## TaMo$_{3}$Se$_{8}$ [Pmm2, No. 25], S$_\text{Se}$ (site 3 of 4), on 1 of 16 sublattice sites
rVV10 results
substitution energy: -0.50 eV

## TaW$_{3}$S$_{7}$Te [P1, No. 1], neutral Va$_\text{S}$ (site 5 of 7), periodic cell with 24 atoms
vdW-DF3-opt2 results
density of states within about 0.4 eV of the Fermi energy: 0.302 states/eV per atom

## Ni8P [I4/mmm]
PET-OMat-S (machine-learned potential) results
bulk modulus K: 204 GPa

## L12 CoNi3 [Pm-3m]
PET-OMat-S (machine-learned potential) results
cell volume per atom: 10.8 Å^3/atom

## Y3Sc3In2N8 [P2/m], P substituting for N (next to 1 In, 2 Sc and 3 Y), 1 in 16
DFT (r2SCAN) results
a-axis length: 5.797 Å
b: 3.375 Å
lattice parameter c: 11.12 Å
average of the 6 shortest interatomic distances from the doping site: 2.561 Å
per-atom volume change ΔV/V$_{0}$: 3.901 %

## CsCo3O6 [C2/m]
DFT (r2SCAN) results
density of states within about 0.2 eV of the Fermi energy: 0.493 states/eV per atom
spin polarization near the Fermi level: -99.68 %
maximum local spin moment: 0.548 μ_B

## Ti$_{2}$W$_{2}$C$_{3}$ [C2/m, No. 12]
MACE-MPA-0 (machine-learned potential) results
lowest ω$_{opt}$(Γ) (< 0 if imaginary): 126.0 cm⁻¹

## NaH [Fm$\bar{3}$m, No. 225], (001) face, film thickness 14.3 Å
DFT (PBEsol) results
E$_{surf}$: 0.23 J/m²

## Ba2Ca3Ag2 [C2/m]
PET-MAD-S 1.6 (machine-learned potential) results
remark: doubtful: it relaxed to a cell whose proportions differ from the given one's by over 8%
ΔE$_{f}$: -0.19 eV per atom

## theta-Al2O3 [C2/m], (100) surface, 17.2 Å film
DFT (LDA) results
electron affinity (EA): 2.70 eV
experiment: Al2O3 (amorphous): electron affinity = 3 eV

## CN [Pnnm, No. 58], Be$_\text{N}$, 6.25% Be-doped
r2SCAN+rVV10 results
net magnetic moment of the simulation cell (spin only): 1 μ_B
maximum local spin moment: 0.230 μ_B

## Sn$_{2}$Si$_{3}$C$_{2}$Ge$_{3}$ [C2, No. 5], In$_\text{Sn}$, on 1 of 6 sublattice sites
DFT (PBEsol) results
density of states within about 0.4 eV of the Fermi energy: 0.215 states/eV per atom

## MnCo$_{3}$Ga$_{4}$ [P4/mmm, No. 123], Pd$_\text{Co}$ (8-fold site), on 1 of 12 sublattice sites
DFT (PBEsol) results
substitution energy: -0.17 eV

## Ga7Te10 [R32], Fe substituting for Te (site 1 of 5), 1 in 20
DFT (r2SCAN) results
net magnetic moment of the simulation cell (spin only): 1.999 μ_B
maximum local spin moment: 2.423 μ_B

## MgAl2O4 [Cmcm], Pd substituting for Al, 1 in 12
DFT (PBEsol) results
net magnetic moment of the simulation cell (spin only): 1 μ_B
maximum local spin moment: 0.547 μ_B

## Cr$_{6}$GaGe [Pm$\bar{3}$, No. 200]
DFT (r2SCAN) results
a-axis length: 4.550 Å

## Ba$_{2}$MgZn$_{3}$Al$_{4}$ [P$\bar{4}$m2, No. 115], neutral Va$_\text{Al}$ (site 1 of 3), 30-atom cell, μ$_{i}$ = μ$_{i}$(pure element)
hybrid DFT (HSE06) results
remark: doubtful: it includes the strain energy of another functional's geometry
ΔE$_{f}$: 1.18 eV

## La6SiP2S3 [C2/m], neutral S vacancy (site 2 of 2), 36-atom cell
DFT (r2SCAN) results
density of states within about 0.4 eV of the Fermi energy: 0.399 states/eV per atom

## Ca$_{2}$AuBi [Fm$\bar{3}$m, No. 225]
vdW-DF2 results
remark: doubtful: it includes the strain energy of another functional's geometry
ΔE$_{f}$: -0.95 eV per atom

## HfZrSn$_{2}$S$_{8}$ [I$\bar{4}$m2, No. 119]
DFT (PBEsol) results
ΔE$_{f}$: -0.86 eV per atom

## Hf$_{2}$Mn$_{3}$Fe [P6$_{3}$/mmc, No. 194], (10$\bar{1}$0) face, film thickness 4.2 Å
vdW-DF2 results
density of states within about 0.2 eV of the Fermi energy: 0.885 states/eV per atom
spin polarization near the Fermi level: -9.51 %
maximum local spin moment: 3.805 μ_B

## Sc$_{6}$Se$_{5}$ [C2/m, No. 12]
MVS results
density of states within about 0.4 eV of the Fermi energy: 0.606 states/eV per atom

## KCuTe [P6$_{3}$/mmc, No. 194], (11$\bar{2}$0) face, film thickness 11.0 Å
DFT (LDA) results
valence band maximum below the vacuum level: 4.05 eV

## Sr5CaZn6 [Cmmm], (100) surface, 8.0 Å film
hybrid DFT (HSE06) results
density of states within about 0.2 eV of the Fermi energy: 0.714 states/eV per atom